{"compound": "2H-niobium(IV) sulfide", "system": "Sc at the Nb position (ScNb), 25% Sc-doped", "method": "r2SCAN", "electronic density of states near the Fermi level (within about 0.4 eV) [states/eV per atom]": 0.671}